Computed values

HSE06+SOC predicts that valence-band holes in rhombohedral CdInSbSe (R3m, No. 160) has a thermoelectric power at 600 K and a carrier density of 1e+18 cm⁻³ of 127 uV/K, a thermoelectric power at 600 K and a carrier density of 1e+19 cm⁻³ of 237 uV/K and a thermoelectric power at 600 K and a carrier density of 1e+20 cm⁻³ of 103 uV/K.
r2SCAN predicts that tetragonal YCu2O4 (I4_1/a, No. 88) has a magnetic moment per atom of 0.00 μB/atom.